{"formula": "Cd4SeTe3", "sg": "P3m1", "case": "+2% biaxial strain in the (0001) plane, other dimensions held", "xc": "PBE", "remark": "without LO-TO splitting", "top zone-centre optical mode [cm-1]": 166}